NbCoAl5 (#123), v_{Nb}^×, simulation box of 28 atoms | r2SCAN | average outward breathing displacement of the defect's nearest neighbours -0.041 Å | largest displacement magnitude among host-lattice atoms 0.065 Å
ScHfAg (110) surface (#62), thickness t = 8.5 Å | r2SCAN | density of electronic states g(E) within roughly 0.2 eV on either side of the Fermi level 0.861 states/eV per atom
AlBiO4 (#65), v_{Al}^×, simulation box of 24 atoms | HSE06 | calculated max. energy gap near E_F 0.441 eV | calculated energy gap between occupied and unoccupied states 0.000 eV | net spin magnetic moment per cell 3 μB | largest local magnetic moment (spin contribution) 0.570 μB
Hf2TaSe6 (R-3) | rev-vdW-DF2 | volume per atom 23.6 A^3/atom
SrAuCuGe2 (100) surface (#119), thickness t = 6.5 Å | HSEsol (remark: doubtful: it includes the strain energy of another functional's geometry) | surface energy per unit area 1.05 J m-2
Na2HSI (#11), P_{S}, 1 in every 8 substituted | RS-DDH (remark: doubtful) | calculated max. energy gap near E_F 2.799 eV
La2Ir4AlSn3 (#115), Al_{Ir}^× (site 3 of 3), pure-element reservoirs, 30-atom supercell | OFR2 (remark: doubtful: it includes the strain energy of another functional's geometry) | formation enthalpy 0.66 eV
HfSn4SSe9, ultrathin sheet | HISS | calculated max. energy gap near E_F 1.288 eV | calculated energy gap between occupied and unoccupied states 1.288 eV
In4BiSb3O8 (#166) | r2SCAN | volume per atom 16.2 A^3/atom
Ba2AgIn7 (C222) | r2SCAN | density of electronic states g(E) within roughly 0.4 eV on either side of the Fermi level 0.358 states/eV per atom
RbK2TiCl6 (R-3) | LDA (remark: doubtful: it includes the strain energy of another functional's geometry) | ΔE_f -1.98 eV per atom
Mg2V2O7 (#12) | SevenNet-0 (machine-learned potential) | bulk modulus K 96 GPa
ordered Cs0.5Rb0.5CdSb (#99) | mBEEF | volume per atom 36.5 A^3/atom
ordered CdS0.6Te0.4 (100) surface (#44), thickness t = 4.3 Å | HSE06 | calculated band-gap energy 2.97 eV; vs observed: CdS0.6Te0.4 (alloy): optical gap 1.54 eV (film, direct allowed transition, Tauc plot)
Fr3KBrCl3 (#38) | r2SCAN | ΔE_f -2.12 eV per atom
Hf2Zr2NbS10 (#156), v_{Zr}^× (site 1 of 2), simulation box of 45 atoms | HISS (remark: doubtful: the cells may differ in a second way, such as a distortion that only some of them made, so their differences needn't come from the stated change) | density of electronic states g(E) within roughly 0.4 eV on either side of the Fermi level 0.038 states/eV per atom